Computed values

According to MACE-MPA-0 (machine-learned potential), hexagonal Ti4C2PSe (P-6m2) has a lowest zone-centre optic mode frequency (negative when imaginary) of 130.8 cm-1.
According to DFT-PBEsol, orthorhombic Ga2B2NAs3 (Amm2) has a lowest zone-centre optic mode frequency (negative when imaginary) of -525.9 cm-1.
According to SevenNet-l3i5 (machine-learned potential), orthorhombic RuNiPt5Al (Pmm2) has a lowest zone-centre optic mode frequency (negative when imaginary) of 64.26 cm-1.
According to PET-OMat-S (machine-learned potential), Co2Ag2Ru (I4mm) has a lowest zone-centre optic mode frequency (negative when imaginary) of 73.91 cm-1.
At the PET-OMAD-S (machine-learned potential) level, Rb2TeCl4Br2 (I4/mmm) shows a lowest zone-centre optic mode frequency (negative when imaginary) of -28.72 cm-1.
At the CHGNet 0.3.0 (machine-learned potential) level, orthorhombic NiAg3O6 (Cmmm) (remark: doubtful: it relaxed to a cell whose proportions differ from the given one's by over 8%) shows a lowest zone-centre optic mode frequency (negative when imaginary) of 66.65 cm-1.
At the SevenNet-0 (machine-learned potential) level, orthorhombic ordered SrS0.2Se0.8 (Immm) shows a lowest zone-centre optic mode frequency (negative when imaginary) of 57.40 cm-1.
At the PET-OMat-S (machine-learned potential) level, cubic WCu7 (Fm-3m) shows a lowest zone-centre optic mode frequency (negative when imaginary) of 69.98 cm-1.